Computed values

Within PBEsol ΔSCF on r2SCAN+rVV10 geometries, a C atom (bonded to H, O and 2 C; one of 4 alike) of intact adsorbed Hf(OiPr)4 on hydroxylated alpha-phase Al2O3 (0001) with 15.3 × 10¹⁴ bridging OH groups per cm² (surface concentration Γ = 0.73 nm⁻²) (remark: not checked against measurements) is found to have a core-level C 1s binding-energy shift (relative to C bonded to H, O and 2 C in gaseous Hf(OiPr)4) of -0.95 eV. an O vacancy with added N near the interface of amorphous HfO2 on amorphous InGaZn4O7 (1.8 Å into the amorphous InGaZn4O7 from interface 1) was studied in TASK (remark: one site in one model; shallow levels aren't counted; includes a wider rearrangement of the stack), where its stable defect charge at EF − EV = 0, with EV that of a-InGaZn4O7 equals 4 e and its equilibrium defect charge in the n-type limit, EF = EC of amorphous InGaZn4O7 equals -1 e. Within DFT-PBEsol, perovskite LaAlO3 ((110) film at +2% biaxial strain, space group C2/c, pseudocubic axes a ≤ b) (remark: the same calculation in PBEsol on the r2SCAN+rVV10 structure missed its lab check) is found to have an optical dielectric constant along the a axis of 4.73, a clamped-ion permittivity along the b axis of 4.73 and an electronic (ion-clamped) permittivity along c of 4.81. Within DFT-r2SCAN, an O atom (bonded to 1 In and 2 Ga; 3.06 Å from the defect) at an O vacancy (charge +2; the missing O was bonded to 3 In and 1 Zn; nearest metals In at 2.2 Å, In at 2.3 Å, In at 2.6 Å, Zn at 2.7 Å and Ga at 3.1 Å) in amorphous InGaZnO4 cooled from the melt at 3 K/ps (remark: such values missed their lab check; a learned potential made the glass) is found to have a C_Q(¹⁷O) of 5.82 MHz and a quadrupolar asymmetry of 0.68. The etch step *MoOCl3 + *Cl → MoOCl4(g) (the Mo is an adatom, and takes Cl from the terrace) on Mo(110) with 3.6 Cl per nm² on its terrace (1.12 nm² cell) was studied in RPBE//r2SCAN+rVV10 (remark: not checked against measurements), where its energy cost of releasing the gaseous product from its lowest adsorbed form found equals 3.69 eV. One CO2 molecule in densified amorphous SiO2 was studied in r2SCAN on r2SCAN+rVV10 geometries (remark: not checked against measurements; the glass is a bond-switching model; in some cells a lower path may be missing), where its activation energy for permeation, from the gas phase to the top of the easiest path through the glass (median of 5 cells) equals 2.43 eV and its energy barrier for diffusion along the easiest path through the glass (highest point minus lowest-energy site, median of 5 supercells) equals 2.15 eV. an O vacancy in amorphous In-Ga-Zn oxide (In:Ga:Zn = 1:2:1) was studied in r2SCAN + transition-state theory (remark: a learned potential made the glass; not checked against measurements), where its σEa of the defect diffusion coefficient over samples, charge +2, 100 to 400 °C equals 0.23 eV. electron-impact ion-pair formation from gas-phase Co(NO) giving Co⁺ + NO⁻ was studied in CCSD(T)//ωB97X-D3(BJ) (remark: not checked against measurements; a ground state's spin is unsure; lacks the spin-orbit correction), where its 0 K thermochemical limit for the reaction equals 8.72 eV.